DFT results

crystal	symmetry	case	method	remark	result
ordered Sn0.125Si0.875C	#156	(0001)-plane biaxial strain: +1.6%	PET-OMAD-S (machine-learned potential)	-	E_strain 8.849 meV atom⁻¹; mean in-plane stress (negative in compression) 7.780 GPa
Ru7Co	#47	(001)-plane biaxial strain: +1.6%	SevenNet-l3i5 (machine-learned potential)	-	E_strain 9.496 meV atom⁻¹; mean in-plane stress (negative in compression) 6.931 GPa
HfO2	Pca21	-1.2% biaxial strain in the (001) plane	PBEsol	doubtful	E_strain 5.244 meV atom⁻¹
CdZn2SSe2	#8	+1% strain applied along the [100] axis	PBE	-	E_strain 0.551 meV atom⁻¹; uniaxial tensile stress (negative in compression) 0.794 GPa
Sc2InAlN4	P2/m	+1.5% uniaxial strain along [001]	MACE-MPA-0 (machine-learned potential)	-	E_strain 2.505 meV atom⁻¹; uniaxial tensile stress (negative in compression) 4.800 GPa
ordered PbSi0.5Ge1.5	#156	(0001)-plane biaxial strain: +3%	PET-OMat-S (machine-learned potential)	-	E_strain 14.23 meV atom⁻¹; mean in-plane stress (negative in compression) 2.458 GPa
ordered In0.5Ga0.5Sb0.75P0.25	#160	(0001)-plane biaxial strain: -1%	PET-OMat-S (machine-learned potential)	-	E_strain 1.804 meV atom⁻¹; mean in-plane stress (negative in compression) -0.900 GPa
α-cristobalite SiO2	P41212	+2.4% biaxial strain in the (001) plane	non-SCC DFTB (tight binding)	-	E_strain 3.369 meV atom⁻¹; mean in-plane stress (negative in compression) 1.611 GPa
ordered Mg0.5Zn0.5O	#156	+3% biaxial (0001) strain at constant perpendicular cell length	PBEsol	-	E_strain 19.00 meV atom⁻¹; mean in-plane stress (negative in compression) 8.296 GPa
Fe6Co6PtNi	#99	+1.5% strain applied along the [100] axis	MACE-MPA-0 (machine-learned potential)	-	E_strain 1.016 meV atom⁻¹; uniaxial tensile stress (negative in compression) 1.773 GPa
LiNaO	#129	(001)-plane biaxial strain: -0.8%	PBE+D3(BJ)	-	E_strain 0.524 meV atom⁻¹; mean in-plane stress (negative in compression) -1.075 GPa
AuInSn3	Cc	+1% biaxial strain in the (100) plane	revPBE	doubtful	E_strain 1.257 meV atom⁻¹